{"formula": "InGaZnO4 in the amorphous phase", "case": "O atom (bonded to 1 In, 2 Ga and 1 Zn; 3.76 Å from the defect) at an O vacancy (charge 0; the missing O was bonded to 1 In, 1 Ga and 1 Zn; nearest metals In at 1.8 Å, Zn at 1.9 Å, Ga at 2.3 Å, In at 2.9 Å and In at 3.5 Å)", "xc": "r²SCAN", "remark": "such values missed their lab check; a learned potential made the glass", "¹⁷O quadrupolar coupling constant C_Q [MHz]": -3.24, "asymmetry parameter η of the electric field gradient tensor": 0.32}